rhombohedral ordered CdSn$_{0.5}$Si$_{0.5}$O$_3$ (No. 146) was studied in GGA-PBE, where its mixing enthalpy with respect to R32 CdSnO$_3$ and R32 CdSiO$_3$ equals -15.16 meV atom⁻¹.